Simulation summary

formula, space group, case, functional, remark, energy of substitution [eV]
Zr2Sn2PtS10, P-3m1, "In substitutional on Zr, 1/6 substitution", rVV10, -, 4.3
HfRu2FeC, P2/m, "Zr substituting for Hf, 1 in 6", DFT (LDA), doubtful: it includes the strain energy of another functional's geometry, 0.2